Simulation summary

CuBS2 (I-42d, tetragonal), temperature: 300 by Boltzmann equation in PET-MAD, on a structure that the potential relaxed and DFT didn't -> isotropic average of the lattice thermal conductivity κl at room temperature from MLP-based BTE calculations 10.44 W/(m·K), BTE-calculated κ_latt in the direction of easiest heat flow at room temperature (ML interatomic potential) 11.67 W/(m·K), LTC in the most thermally resistive direction at room temperature from the phonon Boltzmann equation with MLIP force constants 9.82 W/(m·K), ratio of κL along the most conductive direction to that along the least conductive at room temperature (Boltzmann transport, ML interatomic potential) 1.19, mean lattice contribution to the thermal conductivity at room temperature with all elements monoisotopic (Boltzmann equation, machine-learnt potential) 10.59 W/(m·K), average phonon linewidth as a percentage of frequency at room temperature from a BTE calculation with a machine learning potential (MLP) 1.61 %
KGaPO4F (Pna21, orthorhombic) by r2SCAN -> E_f -2.55 eV per atom